First-principles data

Formula & Space group & System & Functional & Remark & Total mass-weighted distortion ΔQ (0/-1) [amu^½ Å] & Largest atom displacement on changing charge state, 0/-1 [Å] \\
\hline
monoclinic hafnium(IV) oxide & - & Se at the O position (Se(O)), 3-fold Hf-coordinated O site, mean distance 2.08 Å, total magnetic moment 0 μB for q = 0 and 1 μB for q = -1 & DD-r2SCAN & - & 2.60 & 0.19 \\
beta-trisilicon tetranitride & - & Ag at the Si position (Ag(Si)), net spin moment: 3 μB for charge 0, 2 μB for charge -1 & DFT-r2SCAN & - & 1.68 & 0.13 \\
diamond cubic Si & Fd-3m & Mg on Si's site, net spin 2 μB at charge 0 and 1 μB at charge -1 & HISS & the spin is unsure & 2.15 & 0.15 \\